Computed values

When Co<sub>2</sub>Ni<sub>5</sub>Ir [Immm] is calculated with DFT (r2SCAN), the electronic DOS at the Fermi energy is 1.12 per eV per atom. When Pd5Zn4In [P4/mmm] is calculated with DFT (r2SCAN), the electronic DOS at the Fermi energy is 0.34 per eV per atom. We ran r2SCAN+U on Li<sub>6</sub>Ni<sub>5</sub>O<sub>10</sub> [P-1] and found that its electronic DOS at the Fermi energy is 0.19 per eV per atom. When Ca<sub>6</sub>AgAu<sub>3</sub> [P2<sub>1</sub>/m] is calculated with DFT (r2SCAN), the electronic DOS at the Fermi energy is 0.66 per eV per atom. We ran DFT (r2SCAN) on Hf<sub>2</sub>Al<sub>4</sub>C<sub>5</sub> [R-3m] and found that its electronic DOS at the Fermi energy is 0.16 per eV per atom. When Cu<sub>2</sub>AsF<sub>6</sub> [C2/c] is calculated with r2SCAN+U+rVV10, the electronic DOS at the Fermi energy is 0.24 per eV per atom. When Zr<sub>3</sub>Pt<sub>3</sub>ZnIn<sub>2</sub> [Amm2] is calculated with DFT (r2SCAN), the electronic DOS at the Fermi energy is 0.32 per eV per atom. We ran DFT (r2SCAN) on Y<sub>4</sub>CuAl<sub>12</sub> [Im-3m] and found that its electronic DOS at the Fermi energy is 0.31 per eV per atom.